orthorhombic FeGaO3 (Pna21): calculated and measured properties

Density: calculated: r2SCAN meta-GGA 5.55 g/cm³; r2SCAN+U 5.51 g/cm³; HSE06 hybrid DFT 5.54 g/cm³ | expt.: 5.53 g/cm³ (orthorhombic, single crystal, X-ray density, Ga(2-x)Fe(x)O3 with x near 1, X-ray diffraction); 5330 kg/m³, or 5.33 g/cm³